Simulation summary

crystal & space group & method & result \\
\hline
orthorhombic calcium copper arsenide CaCuAs$_2$ & Cmcm & DFT (r2SCAN) & per-atom electron population of the occupied Cu(3d) states 9.7; E$_F$-referenced center of mass of the occupied Cu 3d partial DOS -3.48 eV; per-atom electron population of the occupied As(4s) states 1.8; E$_F$-referenced center of mass of the occupied As 4s partial DOS -11.15 eV; per-atom electron population of the occupied As(4p) states 4.0; E$_F$-referenced center of mass of the occupied As 4p partial DOS -3.46 eV \\
monoclinic CoNi$_6$Rh$_2$ intermetallic & C2/m & DFT (r2SCAN) & per-atom electron population of the occupied Co(3d) states 7.7; E$_F$-referenced center of mass of the occupied Co 3d partial DOS -2.97 eV; per-atom electron population of the occupied Ni(3d) states 8.8; E$_F$-referenced center of mass of the occupied Ni 3d partial DOS -2.30 eV; per-atom electron population of the occupied Rh(4d) states 8.3; E$_F$-referenced center of mass of the occupied Rh 4d partial DOS -3.13 eV \\
orthorhombic iron cobalt germanide Fe$_{14}$CoGe & Cmmm & DFT (r2SCAN) & per-atom electron population of the occupied Fe(3d) states 6.8; E$_F$-referenced center of mass of the occupied Fe 3d partial DOS -2.47 eV; per-atom electron population of the occupied Co(3d) states 7.7; E$_F$-referenced center of mass of the occupied Co 3d partial DOS -2.86 eV; per-atom electron population of the occupied Ge(4s) states 1.5; E$_F$-referenced center of mass of the occupied Ge 4s partial DOS -10.05 eV \\
orthorhombic InSn$_4$ intermetallic & Immm & DFT (r2SCAN) & per-atom electron population of the occupied Sn(5p) states 2.2; E$_F$-referenced center of mass of the occupied Sn 5p partial DOS -3.33 eV \\
ZrNiPdAl5 & I4mm & DFT (r2SCAN) & per-atom electron population of the occupied Zr(4d) states 3.6; E$_F$-referenced center of mass of the occupied Zr 4d partial DOS -2.29 eV; per-atom electron population of the occupied Ni(3d) states 9.0; E$_F$-referenced center of mass of the occupied Ni 3d partial DOS -2.19 eV; per-atom electron population of the occupied Pd(4d) states 9.3; E$_F$-referenced center of mass of the occupied Pd 4d partial DOS -4.61 eV \\
monoclinic Sc$_8$MgIr$_2$ intermetallic & C2/m & DFT (r2SCAN) & per-atom electron population of the occupied Sc(3d) states 1.9; E$_F$-referenced center of mass of the occupied Sc 3d partial DOS -1.44 eV; per-atom electron population of the occupied Ir(5d) states 8.1; E$_F$-referenced center of mass of the occupied Ir 5d partial DOS -2.93 eV \\
orthorhombic Pd$_5$Ga$_2$Al intermetallic & Pbam & DFT (r2SCAN) & per-atom electron population of the occupied Pd(4d) states 9.3; E$_F$-referenced center of mass of the occupied Pd 4d partial DOS -3.55 eV; per-atom electron population of the occupied Ga(4s) states 1.1; E$_F$-referenced center of mass of the occupied Ga 4s partial DOS -7.27 eV; per-atom electron population of the occupied Ga(4p) states 2.1; E$_F$-referenced center of mass of the occupied Ga 4p partial DOS -4.23 eV \\
Sr4In2Ga & R-3m & DFT (r2SCAN) & per-atom electron population of the occupied Ga(4p) states 2.4; E$_F$-referenced center of mass of the occupied Ga 4p partial DOS -1.34 eV \\
orthorhombic barium iridium gallium germanide Ba$_2$Ir$_4$GaGe$_4$ & Cmcm & DFT (r2SCAN) & per-atom electron population of the occupied Ba(5p) states 6.0; E$_F$-referenced center of mass of the occupied Ba 5p partial DOS -13.33 eV; per-atom electron population of the occupied Ir(5d) states 8.1; E$_F$-referenced center of mass of the occupied Ir 5d partial DOS -2.85 eV; per-atom electron population of the occupied Ga(4s) states 1.3; E$_F$-referenced center of mass of the occupied Ga 4s partial DOS -6.10 eV \\
monoclinic Ba$_2$Ag$_3$Zn$_2$ intermetallic & C2/m & DFT (r2SCAN) & per-atom electron population of the occupied Ba(5p) states 6.0; E$_F$-referenced center of mass of the occupied Ba 5p partial DOS -14.09 eV; per-atom electron population of the occupied Ag(4d) states 9.9; E$_F$-referenced center of mass of the occupied Ag 4d partial DOS -4.91 eV; per-atom electron population of the occupied Zn(3d) states 10; E$_F$-referenced center of mass of the occupied Zn 3d partial DOS -7.49 eV \\
orthorhombic Pr$_3$Mn$_4$Sn$_4$ intermetallic & Immm & DFT (r2SCAN) & per-atom electron population of the occupied Pr(5d) states 2.3; E$_F$-referenced center of mass of the occupied Pr 5d partial DOS -2.13 eV; per-atom electron population of the occupied Mn(3d) states 5.5; E$_F$-referenced center of mass of the occupied Mn 3d partial DOS -3.36 eV; per-atom electron population of the occupied Sn(5s) states 1.4; E$_F$-referenced center of mass of the occupied Sn 5s partial DOS -7.86 eV \\
Zr2SeS3 & C2/m & r2SCAN+rVV10 & per-atom electron population of the occupied Zr(4d) states 2.6; per-atom electron population of the occupied Se(4p) states 4.5; Se 4p-band center vs. VBM (occupied states) -1.95 eV; per-atom electron population of the occupied S(3p) states 4.6; S 3p-band center vs. VBM (occupied states) -2.55 eV \\
trigonal BaCaCu$_2$Ga$_2$ intermetallic & P-3m1 & DFT (r2SCAN) & per-atom electron population of the occupied Ba(5p) states 6.0; E$_F$-referenced center of mass of the occupied Ba 5p partial DOS -13.80 eV; per-atom electron population of the occupied Cu(3d) states 9.8; E$_F$-referenced center of mass of the occupied Cu 3d partial DOS -2.90 eV; per-atom electron population of the occupied Ga(4s) states 1.6; E$_F$-referenced center of mass of the occupied Ga 4s partial DOS -6.03 eV \\
tetragonal calcium nickel rhodium germanide Ca$_2$NiRhGe$_2$ & P-4m2 & DFT (r2SCAN) & per-atom electron population of the occupied Ge(4p) states 3.5; E$_F$-referenced center of mass of the occupied Ge 4p partial DOS -2.98 eV \\
La4Bi4O3S8F & I-42m & r2SCAN+rVV10 & per-atom electron population of the occupied Bi(6p) states 2.0; E$_F$-referenced center of mass of the occupied Bi 6p partial DOS -4.56 eV; per-atom electron population of the occupied O(2p) states 4.7; E$_F$-referenced center of mass of the occupied O 2p partial DOS -3.89 eV; per-atom electron population of the occupied S(3p) states 4.6; E$_F$-referenced center of mass of the occupied S 3p partial DOS -3.53 eV \\
cubic CeMgNi$_4$ intermetallic & F-43m & DFT (r2SCAN) & per-atom electron population of the occupied Ce(5d) states 3.3; E$_F$-referenced center of mass of the occupied Ce 5d partial DOS -2.89 eV; per-atom electron population of the occupied Ce(4f) states 1.1; E$_F$-referenced center of mass of the occupied Ce 4f partial DOS -1.22 eV; per-atom electron population of the occupied Ni(3d) states 8.9; E$_F$-referenced center of mass of the occupied Ni 3d partial DOS -1.97 eV \\
Am(CN2)Cl & P21/m & DFT (r2SCAN) & per-atom electron population of the occupied Am(6d) states 1.3; Am 6d-band center vs. VBM (occupied states) -4.39 eV; per-atom electron population of the occupied Am(5f) states 6.3; Am 5f-band center vs. VBM (occupied states) -0.89 eV; per-atom electron population of the occupied C(2p) states 1.9; C 2p-band center vs. VBM (occupied states) -5.63 eV \\
orthorhombic gold aluminum selenide AuAlSe$_2$ & Ibam & r2SCAN+rVV10 & per-atom electron population of the occupied Au(5d) states 9.7; Au 5d-band center vs. VBM (occupied states) -3.56 eV; per-atom electron population of the occupied Al(3p) states 1.7; per-atom electron population of the occupied Se(4p) states 4.5; Se 4p-band center vs. VBM (occupied states) -3.73 eV \\
Ta4GaAl & P4/mcc & DFT (r2SCAN) & per-atom electron population of the occupied Al(3p) states 2.4; E$_F$-referenced center of mass of the occupied Al 3p partial DOS -3.24 eV \\
Rh2Sn & Pnma & DFT (r2SCAN) & per-atom electron population of the occupied Rh(4d) states 8.4; E$_F$-referenced center of mass of the occupied Rh 4d partial DOS -2.43 eV; per-atom electron population of the occupied Sn(5s) states 1.3; E$_F$-referenced center of mass of the occupied Sn 5s partial DOS -8.48 eV; per-atom electron population of the occupied Sn(5p) states 2.5; E$_F$-referenced center of mass of the occupied Sn 5p partial DOS -4.20 eV \\
ScMgZn2 & Cmcm & DFT (r2SCAN) & per-atom electron population of the occupied Sc(3d) states 2.3; E$_F$-referenced center of mass of the occupied Sc 3d partial DOS -1.47 eV; per-atom electron population of the occupied Zn(3d) states 10; E$_F$-referenced center of mass of the occupied Zn 3d partial DOS -7.35 eV \\
monoclinic LaRhAl$_{11}$ intermetallic & C2/m & DFT (r2SCAN) & per-atom electron population of the occupied Al(3p) states 2.1; E$_F$-referenced center of mass of the occupied Al 3p partial DOS -4.27 eV \\
topaz-type Al$_2$GeO$_4$F$_2$ & - & DFT (r2SCAN) & per-atom electron population of the occupied O(2p) states 5.1; O 2p-band center vs. VBM (occupied states) -2.50 eV; per-atom electron population of the occupied F(2p) states 5.7; F 2p-band center vs. VBM (occupied states) -3.87 eV \\
rhombohedral B$_{13}$C$_2$ & - & DFT (r2SCAN) & per-atom electron population of the occupied B(2p) states 2.3; per-atom electron population of the occupied C(2p) states 3.4; E$_F$-referenced center of mass of the occupied C 2p partial DOS -4.12 eV \\